1. EuRu2As2, (101) film, about 8 Å thick, with Sb for the outermost As: r2SCAN electron work function 4.59 eV
2. Hf3Si2 (space group P4/mbm), (101) surface plane, 6.4 Å film: r2SCAN electron work function 3.71 eV
3. TaZn8 (space group I4/mmm), (100) surface, 8.2 Å film: HSE06 electron work function 4.11 eV
4. HfTi2O (space group Cmmm), (100) surface plane, 11.4 Å film: SCAN+rVV10 electron work function 4.09 eV
5. Ti2As, thin film exposing the (001) face, about 14 Å thick, with Zr for the outermost Ti: LDA electron work function 3.59 eV
6. CuIn6Sb2 (space group P-62m), (10-10) surface, 6.8 Å film: r2SCAN electron work function 4.24 eV
7. BaRh2In5 (space group Immm), (010) surface plane, 19.5 Å film: r2SCAN electron work function 3.68 eV
8. HfPd2P2 (space group P-3m1), (11-20) surface, 7.8 Å film: PBEsol electron work function 4.76 eV
9. Ti2AlC (space group R3m), (11-20) surface plane, 4.5 Å film: r²SCAN+D3(BJ)-ATM electron work function 3.57 eV
10. AuCuZn2 (space group Pmmn), (100) surface plane, 6.6 Å film: r²SCAN+D3(BJ)-ATM electron work function 4.67 eV
11. Mn8Co (space group I4/mmm), (101) surface plane, 6.2 Å film: PBEsol (remark: doubtful) electron work function 4.33 eV
12. YbPb (space group P4/mmm), (110) surface plane, 12.5 Å film: HISS electron work function 3.43 eV
13. TiFeP (space group P-62m), (10-10) surface plane, 5.1 Å film: PBEsol electron work function 3.63 eV
14. NiSi2P3 (space group Imm2), (100) surface plane, 3.5 Å film: PBEsol electron work function 5.25 eV
15. Ru4Co (space group R-3m), (10-11) surface plane, 9.1 Å film: PBEsol electron work function 4.59 eV
16. TaV5C6 (space group C2/m), (010) surface, 8.9 Å film: HSE06 electron work function 4.48 eV
17. MnCo2Ga3 (space group P4/mmm), (110) surface, 3.9 Å film: r2SCAN (remark: doubtful) electron work function 4.44 eV
18. UIr2Ge2 (space group P4/nmm), (100) surface plane, 8.3 Å film: PBEsol (remark: not the ground state) electron work function 4.32 eV
19. HfTiSi (space group P4/nmm), (101) surface, 9.9 Å film: r2SCAN electron work function 3.15 eV
20. Sc6CN2, thin film exposing the (100) face, about 14 Å thick (on the ordered crystal's own axes): LDA electron work function 2.97 eV
21. SrCd2, thin film exposing the (110) face, about 11 Å thick: WC electron work function 3.11 eV
22. BaSr4Ca (space group P4/mmm), (110) surface plane, 13.3 Å film: HSE06 (remark: doubtful: the cells may differ in a second way, such as a distortion that only some of them made, so their differences needn't come from the stated change) electron work function 2.54 eV
23. NbW4S8Se2 (space group Cm), isolated sheet, 2 layers: LDA electron work function 5.89 eV
24. AuCrTe2 (space group R-3m), (10-10) surface, 10.3 Å film: HSE12s (remark: doubtful: this k-mesh is coarse for a metal) electron work function 5.09 eV